Computed values

crystal  system  method  remark  result
Ir(111) with one Ir atom 4.4 Å below the surface replaced by Sc  -  BEEF-vdW on rescaled rev-vdW-DF2 geometries  the same calculation in rev-vdW-DF2 missed its lab check on pure metals  substitution energy of Sc for Ir relative to bulk Sc and bulk Ir -2.07 eV
amorphous In-Ga-O with In:Ga = 1:5  Ga atom (bonded to 5 O; 3.92 Å from the defect) at an O vacancy (charge 0; the missing O was bonded to 3 Ga; nearest metals Ga at 1.5 Å, Ga at 1.6 Å, Ga at 2.3 Å, In at 3.1 Å and Ga at 3.4 Å)  DFT (r2SCAN)  such values missed their lab check; a learned potential made the glass  NQCC C_Q for Ga-71 -15.4 MHz; EFG asymmetry parameter η 0.74